- bare Mo(110) slab, reaction MoCp2H2 → C10H11Mo* + H* (by C-H scission; MoCp2H2 = bis(cyclopentadienyl)dihydridomolybdenum), 1.12 nm² cell: RPBE//r²SCAN+rVV10 (remark: r2SCAN+rVV10 missed its lab check on barriers; the adsorbed molecule has a nearly broken bond) energy barrier with respect to the adsorbed state 0.42 eV
- Si(110):H with one Si–H bond per top-layer atom, SiH3Cl adsorbed, 1.25 nm² cell: r²SCAN+rVV10 (remark: not checked against measurements) molecular E_ads, negative for exothermic adsorption -0.21 eV
- the reaction CoH(PF3)3* → CoH(PF3)2* + PF3* on Al/Co-terminated CoAl(110): harmonic transition-state theory on r²SCAN+rVV10//rev-vdW-DF2 (remark: the same calculation in rev-vdW-DF2 missed its lab check on barriers; the energy of spin polarization is rev-vdW-DF2's; a lower path, on which other bonds change too, may exist; the slab's lower magnetic state isn't used; a reactant or product has no intact minimum) log₁₀(k_−1/s⁻¹), reverse step, per site with θ = 1 for each reacting adsorbate, T = 300 °C 0.7
- bare C54-TiSi2(001), reaction Hf(OtBu)4 → C16H35HfO4* + H* (by C-H scission; Hf(OtBu)4 = tetrakis(tert-butoxo)hafnium), 1.57 nm² cell: optB88-vdW//r²SCAN+rVV10 (remark: r2SCAN+rVV10 missed its lab check on barriers; the slab has a lower form) energy barrier with respect to the adsorbed state 0.91 eV, apparent barrier (transition state vs. separated reactants) -2.63 eV